DFT results

According to PBEsol, ordered Zn1.5Cd0.5SnO4 (Pm) (-2.4% strain applied along the [001] axis) has a mean electron effective mass of 0.16 m_e.